Calculated properties

Q: What does HISS+SOC give for a (110)-oriented tetragonal LaRhGe surface (space group I4$_{1}$md, tetragonal) (4.6 Å slab)?
A: The work function φ is 3.10 eV.

Q: What does r2SCAN meta-GGA give for a (100)-oriented orthorhombic TiMo$_{3}$ surface (space group Cmmm, orthorhombic) (9.4 Å slab)?
A: The work function φ is 3.71 eV.